Calculated properties

| formula | symmetry | case | functional | remark | result | measured |
|---|---|---|---|---|---|---|
| rhombohedral Cd2SeTe | R3m | - | PBE+D3(BJ) | - | calculated minimum direct energy gap 0.212 eV | - |
| tetragonal SrTi2SnO6 | P4/mmm | - | r2SCAN | - | V/N 12.0 Å³ per atom | - |
| monoclinic ScIn3Al2N6 | Cm | - | PBEsol | - | smallest first-neighbour distance of indium 2.100 Å; d_max from In to its first coordination shell 2.190 Å | - |
| triclinic TiSi2GeO8 | P-1 | - | GLLB-SC | doubtful | me* 2.15 m_e | - |
| trigonal Cd2HgS2Se | P3m1 | external pressure of 0.5 GPa | PBE | - | relative volume variation -0.990 % | - |
| SrCaZr2O6 | P4/mmm | - | LDA | doubtful: it includes the strain energy of another functional's geometry | heat of formation -3.72 eV/atom | - |
| hexagonal GaP | P63mc | in the unit cell of GaAs | PET-MAD-S 1.6+D3(BJ) (machine-learned potential) | - | Voigt–Reuss–Hill shear modulus 45.65 GPa; E_Hill 104.6 GPa; elastic constant C11 115.6 GPa; elastic constant C12 22.99 GPa; elastic constant C13 9.14 GPa; elastic constant C33 129.2 GPa | unstrained GaP (F-43m): shear modulus 56.5 GPa, Young's modulus 140 GPa |
| In2GaP3 | P3m1 | - | PBEsol | - | heat of formation -0.24 eV/atom | - |
| tetragonal TiSiO4 | I41md | -1.5% biaxial strain parallel to (100) | PBE | - | V/N 9.1 Å³ per atom | - |
| orthorhombic Er5Ni2In4 | Pbam | - | PBE | - | unit-cell parameter a 7.938 Å; b-axis length 17.76 Å; unit-cell parameter c 3.581 Å | - |
| NbMo2 | I4/mmm | - | LDA | - | density of states N(E) averaged over approximately EF ± 0.2 eV 0.489 states/eV per atom; average band velocity magnitude at EF 7.642 10⁵ m/s | - |
| monoclinic Hf2N2O | C2/c | -1% biaxial strain parallel to (001) | r2SCAN | - | me* 0.76 m_e | - |